Calculated properties

Calculations on the surface reaction CH2CCHC(CH2)OH* → CH2CCHC(CH2)O* + H* on the Si-terminated PtSi(011) surface (axes b < a < c) with harmonic transition-state theory on rev-vdW-DF2 (remark: this method missed its lab check on barriers; the barrier may be too low, as DFT didn't follow the whole path) yield a decadic logarithm of the forward rate coefficient in s⁻¹ at 200 °C of 7.8, a decadic logarithm of the forward rate coefficient in s⁻¹ at 300 °C of 8.4, a decadic logarithm of the forward rate coefficient in s⁻¹ at 400 °C of 8.8, a log10 kb (s⁻¹ per site, unit coverages) at 300 °C of 1.9 and a log10 of the reaction probability per gas-surface collision at 300 °C of 0.0. Calculations on a Ga atom (in CH3Ga; bonded to C, and to 3 O of the surface) of the adsorbed product of the step O-H* + O-GaMe2* → (O)2GaMe* + CH4 (earlier: GaMe3 binds at O-H and loses Me as CH4) on amorphous InGaZnO4 with 6.9 OH per nm² (coverage 0.86 per nm²) with r2SCAN ΔSCF on r2SCAN+rVV10 geometries (remark: not checked against measurements; one small patch, and a learned potential made the glass; the surface is metastable, as it has a lower form; the product may have lower forms) yield a ΔBE(Ga 2p3/2) relative to Ga bonded to 3 C in GaMe3(g) of -1.08 eV, an initial-state part of the Ga 2p3/2 shift (relative to Ga bonded to 3 C in gaseous GaMe3) of -0.27 eV and a final-state (screening) part of the Ga 2p3/2 shift (relative to Ga bonded to 3 C in gaseous GaMe3) of -0.81 eV. Calculations on polar orthorhombic (Pca21) ZrO2 with Sc on 6.25% of the cation sites, compensating vacancies on 1.56% of the O sites and uncompensated vacancies on 1.56% of the O sites (stress-free, one quasi-random Zr30Sc2O62 cell, uniform polarization reversal with oxygen crossing the cation planes, through Pbcm) with r2SCAN+rVV10 yield an average anion displacement relative to the cations of 0.719 Å and an effective anion charge averaged over the switching path of -2.01 e. With r2SCAN+rVV10, we obtain for the reaction SbH3(g) → SbH2* + H* (dissociative adsorption) at neighbouring atoms of two dimers in one row (bare Si and bare Si) on otherwise H-covered Si(001) with a (2×1) reconstruction (surface cell area 2.36 nm²) a length of the newly formed Sb-Si bond in the product of 2.59 Å and a length of the newly formed H-Si bond in the product of 1.49 Å. Calculations on the gas-phase dissociation RuF2Cl⁺ → RuF2 + Cl⁺ with ωB97M-V//ωB97X-D3(BJ) (remark: not checked against measurements; a ground state's spin is unsure) yield an E_diss at 0 K of 4.96 eV. Calculations on the fourth intermediate in the aqueous cleavage of the Si-O bond of Si(NH2)2(OH)-OSiH3 (a cluster model of silicon oxynitride) by HF (3 further explicit waters, etchant at 1 mol/L, associative path; at this point: adduct) with B3LYP-D4/C-PCM yield a Si–O(leaving group) distance of 1.741 Å, a new-bond length d(Si–F) of 1.738 Å and an entering group–reaction centre–leaving group bond angle of 90 °. Calculations on substitutional titanium on the germanium site in tetragonal GeO2 (net spin moment: 0 μB for charge 0, 1 μB for charge -1) with r2SCAN (remark: one charge would lose its carrier to a band; such barriers missed their lab check, and real ones can be far lower) yield an Eb,n (classical, CC diagram, q = 0 before capture) of 0.46 eV and a ΔEb for hole capture, q = -1 (classical, from potential energy curves along the configuration coordinate) of 1.59 eV. With DD-RSH-CAM, we obtain for substitutional palladium on the gallium site in zinc blende GaAs (space group F-43m) (remark: a charge may not be stable; a lower state may be missing) an emission linewidth at room temperature for electron capture by the 0 charge state of 0.25 eV. Calculations on the cleavage of the Ge-H bond in GeH(GeH3)F-H (Ge cluster model) by aqueous OH⁻ (3 extra explicit H2O, [etchant] = 1 M, associative pathway) with LC-ωPBE-D3(BJ)/SMD//B3LYP-D4 (remark: this method missed its lab check; in ωB97M-V/SMD it lies below a neighboring minimum, so is no barrier from that side) yield a G(TS3, H transfer) − G(isolated reactants) at 25 °C of 98.2 kJ/mol. With scalar-relativistic r2SCAN, we obtain for an isolated pair of neutral S and Ta atoms (lowest electronic state found, spin-unrestricted) a number of excess majority-spin electrons at a distance of 1.2 Å of 3. Calculations on wurtzite Al0.75Sc0.25N alloyed with Ga at 8.33% of the cation sites ((0001) film, +1% biaxial strain, one Al32Sc12Ga4N48 SQS, single-domain) with r2SCAN (remark: not checked against measurements) yield an e33 piezoelectric coefficient of 2.34 C/m², an e31 piezoelectric coefficient of -0.63 C/m², an e15 piezoelectric coefficient of -0.19 C/m² and a clamped-film piezoelectric coefficient e31,f of -1.86 C/m². Calculations on gaseous RuOF3 (name: trifluorooxoruthenium) with binary-encounter-Bethe (BEB) theory on Hartree-Fock orbitals with an ωB97M-V threshold (remark: not checked against measurements; Hartree-Fock's electronic state may differ from DFT's) yield a total EI cross section (100 eV) of 7.50 Å², a total EI cross section (200 eV) of 7.06 Å², a total EI cross section (500 eV) of 4.75 Å² and a total EI cross section (1000 eV) of 3.05 Å².